Computed values

[Sc(C4H3O6)(H2O)4] (solvent: water) (capped trigonal prismatic, singlet, ligand bound by 1 alcohol O and 2 carboxyl O, protonated at alcohol O; ligand, in any protonation state: L-tartrate) was studied in B3LYP-D4/C-PCM with 12 explicit outer waters, where its mean Sc–O bond length (alcohol O of the ligand) equals 2.043 Å, its average Sc–O(carboxyl) bond length equals 2.173 Å, its average scandium–water bond length equals 2.248 Å, its total number of HBs donated to the outer solvating waters equals 8 and its count of accepted hydrogen bonds from outer-sphere water equals 7.